DFT results

compound  space group  system  theory  result  experiment
trigonal Ti5Ru5Sb  P3m1, no. 156  -  r2SCAN+rVV10  bulk modulus B0 203 GPa  -
Re4Al3  P4/nmm  -  r2SCAN meta-GGA  volume 14.1 Å3/atom  -
ramsdellite-type titanium dioxide  -  -  B3LYP  clamped-ion dielectric permittivity ε(∞) 5.16; lowest optical phonon frequency at Γ 55 cm-1; wavenumber of the highest vibrational mode at the Brillouin zone center with TO–LO splitting 868 cm-1  TiO2 (rutile, P42/mnm): electronic permittivity 7 (single crystal, direction not clearly stated)
rhombohedral HfVO3  R3c, no. 161  temperature: 300  Boltzmann equation in PET-OMat, on a structure that the potential relaxed and DFT didn't  average κL at 300 K (MLIP, BTE) 15.15 W/m·K; largest eigenvalue of the κl tensor at 300 K (MLIP + BTE) 17.08 W/m·K; lowest principal lattice thermal conductivity (LTC) at 300 K from a phonon BTE calculation with a machine learning potential (MLP) 14.19 W/m·K; ratio of κL along the most conductive direction to that along the least conductive at 300 K (Boltzmann transport, ML interatomic potential) 1.20; average isotopically pure lattice thermal conductivity at 300 K (BTE, machine-learning potential) 15.21 W/m·K; average phonon linewidth-to-frequency ratio at 300 K from the Boltzmann transport equation with a machine-learned interatomic potential 1.40 %  -